Computed values

molybdenum [#229], freestanding (100) thin film (t = 0.47 nm), 3 ML thick by PBEsol on rescaled r2SCAN geometries (remark: this method missed its lab check on elements' work functions) -> work function 4.06 eV
Ge in place of one N atom 0.8 Å below the N-terminated ε-TaN(10-11) surface, Ge relaxes off the site by BEEF-vdW on rescaled rev-vdW-DF2 geometries (remark: the same calculation in rev-vdW-DF2 missed its lab check on pure metals) -> substitution energy (Ge taken from solid Ge, N returned to gaseous NH3 minus 3/2 H2) 1.34 eV, segregation energy (from the like site 4.8 Å deep, negative if this site is favored) -4.85 eV
gas-phase dissociation Si(O)Me → SiMe + O by r2SCAN-D4//ωB97X-D3(BJ) (remark: not checked against measurements) -> bond dissociation energy at 0 K 6.32 eV
monolayer PtS₂ supported on a monolayer of polar α-phase In₂Se₃, 2×2 on √3×√3 cells, rotated by 30°, the polar layer strained to fit, as the polar layer's dipole switches from away from PtS2 to toward it by rev-vdW-DF2 (remark: not checked against measurements) -> change in energy 0.91 meV/Å², change in the electrostatic potential step (vacuum above minus below) 2.193 V, change in the mean electrostatic potential at PtS2's atoms relative to the polar layer's 1.060 V
V_O with H and F added, near the amorphous SiO₂/amorphous InGaZnO₄ interface, in the amorphous SiO₂, 5.6 Å away from interface 1 by TASK (remark: one site in one model; shallow levels aren't counted) -> stable charge across the gap of amorphous InGaZnO4 2 e
tetragonal (P42/nmc) HfO2 with La on 6.25% of the cation sites, Al on 6.25% of the cation sites and compensating vacancies on 3.12% of the O sites, stress-free, one quasi-random Hf28La2Al2O62 cell by r2SCAN+rVV10 (remark: not checked against measurements; the tetragonal cell is distorted, and is tetragonal only on average) -> shortest edge of the pseudocubic cell 5.078 Å, middle edge of the pseudocubic cell 5.089 Å, longest edge of the pseudocubic cell 5.144 Å
vapor-phase ligand metathesis of IrH(CO)₄ with AlCl₃ giving IrCl(CO)₄ and AlHCl₂ by PW6B95-D3(BJ)//ωB97X-D3(BJ) (remark: not checked against measurements) -> reaction enthalpy at 298 K 147.0 kJ/mol
amorphous SiBCN network in which 8% of the atoms are hydrogen (simulation cell Si₂₈B₂₄N₅₄C₈H₁₀), reaction B-N + NH3 → B-NH2 + H-N of one molecule with one B-N bond, single reaction site chosen for low E_product, 1.51 Å bond, first shell of attacked B: 3 N, of leaving N: 1 B and 2 Si, θ at N = 96° and 105° relative to the bond by PBE0-D3(BJ) on r2SCAN+rVV10 geometries (remark: the same calculation in r2SCAN+rVV10 missed its lab check on reaction energies; the glass is a bond-switching model; this glass's gap and easiest reactions may be those of defects) -> reaction energy (from the free gas and the empty glass, negative if favourable) -2.25 eV
clean Si(001)-2×1, with its top layer of Ge, reaction C (second layer) + Ge (top layer) → C (top layer) + Ge (second layer) (direct exchange between the top two layers; the two bonded atoms swap places directly, with no adatom or vacancy to help), 2.36 nm² cell by RPBE//r2SCAN+rVV10 (remark: not checked against measurements) -> reaction energy 0.29 eV
β-Si₃N₄(0001) (6.0 NH₂/nm², 6.0 NH/nm²), adsorbed atomic O, coverage 0.67 × 10¹⁴ cm⁻² by r2SCAN on r2SCAN+rVV10 geometries (remark: at best metastable, as a reacted form is lower) -> shift of the vacuum level by the adsorbate (relative to the adsorbate-free surface) 0.36 eV
OH⁻-induced rupture of the Si–C bond of Si(CH₂SiH₃)F₂-CH₂SiH₃ (a molecular model of SiC or SiCO) in aqueous media, associative pathway, 3 additional explicit waters, etchant concentration 1 mol/L by ωB97M-V/C-PCM//B3LYP-D4 (remark: this method missed its lab check; the change with temperature is unreliable) -> log10 of the Eyring rate per bond in s⁻¹ (80 °C, 1 mol/L of etchant) -4.7
gas-phase dissociative ionization e⁻ + ZnEtI → ZnI + C2H5⁺ + 2 e⁻ by r2SCAN-D4//ωB97X-D3(BJ) (remark: not checked against measurements) -> thermochemical threshold energy at 0 K 10.88 eV
amorphous-phase Zr₂Al₂O₇, reaction Zr-O + H2O → Zr-OH + H-O of one molecule with one Zr-O bond, single typical site, bond length 2.28 Å, first shell of target Zr: 8 O, of leaving O: 2 Al and 2 Zr, angles to the bond at O: 99°, 102°, 135° by r2SCAN+rVV10 (remark: a learned potential made the glass; other bonds change too; the highest of 2 saddles; rough, as the saddle's unstable mode wasn't resolved; the attacked bond doesn't fully break; a higher saddle may lie on the way) -> zero-point correction to the transition-state energy (relative to the free gas and the empty glass) 0.09 eV
4-atom magnesium nucleus on the surface of monolayer WSe₂, non-reacted adsorption configuration by r2SCAN+rVV10 (remark: this method missed its lab check) -> energy of the heaped or upright form less the flat-lying form -0.02 eV
gaseous GeH3, name: germyl radical by ωB97M-V//ωB97X-D3(BJ) -> Ge 4p share of the extra electron's orbital in the relaxed anion 70 %, Ge 4s share of the extra electron's orbital in the relaxed anion 18 %, H 1s share of the extra electron's orbital in the relaxed anion 12 %, root-mean-square radius of the extra electron's orbital in the relaxed anion 1.8 Å
clean Rh(111) surface, N atom (bonded to 2 C and Ta; one of 2 alike) of intact adsorbed Ta(NMe2)5, coverage 1.01 × 10¹⁴ cm⁻² by r2SCAN ΔSCF on r2SCAN+rVV10 geometries (remark: not checked against measurements; at best metastable, as a reacted form is lower; the hole is probably overscreened in this small cell; a charge-transfer final state, so the main line may lie higher) -> core-level N 1s binding-energy shift (relative to N bonded to 2 C and Ta in gaseous Ta(NMe2)5, 1.44, 1.45 and 2.03 Å from its heavy neighbours, after adding the adsorbate-free surface's work function) 0.23 eV, final-state (screening) part of the N 1s shift (relative to N bonded to 2 C and Ta in gaseous Ta(NMe2)5, 1.44, 1.45 and 2.03 Å from its heavy neighbours, after adding the adsorbate-free surface's work function) -1.74 eV
alpha-arsenic(III) telluride, magnesium dopant on an arsenic site (Mg(As)), at the 4i position with 6 Te nearest neighbours at 2.88 Å on average by r2SCAN+rVV10 -> distance from the Mg atom to its nearest neighbour, Te (charge -1) 2.88 Å, displacement of the Mg atom from the lattice site (charge -1) 0.06 Å
gaseous Mo(CO)5(N2)⁺, doublet, cation of: pentacarbonyl(dinitrogen)molybdenum by ωB97X-D3(BJ) -> zero-point energy 1.319 eV
perovskite phase of CaHfO₃, (111)-oriented film under +2% biaxial strain, space group P21/c by DFT-PBEsol (remark: not checked against measurements) -> strain energy relative to the stress-free cell 34.3 meV per formula unit, mean in-plane stress (positive if tensile) 4.4 GPa
the reaction CHNC* → CH* + CN* on Co/Si-terminated CoSi(100) by r2SCAN+rVV10//rev-vdW-DF2 (remark: not checked against measurements; the slab's lower magnetic state isn't used) -> reaction energy (each species adsorbed separately) -0.34 eV
*Al(CH₃)Cl₂ → *AlCl₂ + *CH₃ on the Al-terminated (100) facet of RuAl by harmonic transition-state theory on optB88-vdW//rev-vdW-DF2 (remark: the same calculation in rev-vdW-DF2 missed its lab check on barriers) -> log10 of the forward rate constant in s⁻¹ (200 °C) 2.7, log10 of the forward rate constant in s⁻¹ (300 °C) 4.5, log10 of the forward rate constant in s⁻¹ (400 °C) 5.8, log10 of the backward rate constant in s⁻¹ (300 °C, per site at unit coverages) 9.6, log10 of the reaction probability per collision from the gas (300 °C) 0.0
charge-compensated Y/Gd co-doped polar orthorhombic HfO₂ (Pca2_1) with Y on 3.12% and Gd on 3.12% of cation sites and vacancies on 1.56% of O sites, zero stress, one Hf₃₀YGdO₆₃ special quasirandom structure (SQS) by DFT (LDA) (remark: not checked against measurements) -> mean optical permittivity 5.10
fluorosilicate glass (SiOF) with 7% F (modelled as Si36F8O68), one triplet O2 molecule, at one cell's lowest site, centred 3.02 Å from the nearest atom of the undisturbed glass, closest contact O to F 3.02 Å by PBE0-D3(BJ) on r2SCAN+rVV10 geometries (remark: not checked against measurements; the glass is a bond-switching model; the search can miss sites where the gas takes an electron or reacts) -> solution energy (from the free gas, negative if bound) -0.21 eV
InMe3 adsorbed on Ru(0001), with a quarter layer of O in hcp hollows (2×2), non-dissociative adsorption, θ = 0.99 nm⁻² by rev-vdW-DF2 (remark: not checked against measurements; at best metastable, as a reacted form is lower in r2SCAN+rVV10) -> adsorption energy (negative if bound) -1.11 eV